[v2-sregTM] Zr3VS8 in R-3m: theoretical band gap = 0.00 eV
[hybrid DFT (HSE06)] (100)-oriented Fe5B2 surface in Cmmm, 7.2 Å film: magnetic moment = 1.99 μB/atom
[hybrid DFT (HSE06)] IrGe in Pnma, (110) surface, 4.5 Å film: D(E) averaged from about 0.2 eV below to about 0.2 eV above E_F = 0.568 states/eV per atom
[hybrid DFT (HSE06)] RbKAuAs in Ama2 (remark: doubtful: it includes the strain energy of another functional's geometry): E_f = -0.53 eV atom⁻¹
[DFT (r2SCAN)] Al7NAs6 in R3, Hg_Al center (site 1 of 3), 1 in 21: a-axis lattice constant = 10.27 Å, unit-cell parameter c = 9.533 Å, avg. dopant–NN distance = 2.531 Å, atomic volume change ΔΩ/Ω_0 = 1.459 %
[DFT (r2SCAN)] α-Hf, neutral N_i center, 36-atom cell: largest displacement magnitude among host-lattice atoms = 0.029 Å
[hybrid DFT (HSE06)] CaPd2Au4 in I4/mmm, Ga substituting for Au, 1 in 16: D(E) averaged from about 0.4 eV below to about 0.4 eV above E_F = 0.241 states/eV per atom
[r2SCAN+rVV10] Mg2HfZrRh4 in P4/mmm: D(E) averaged from about 0.4 eV below to about 0.4 eV above E_F = 0.274 states/eV per atom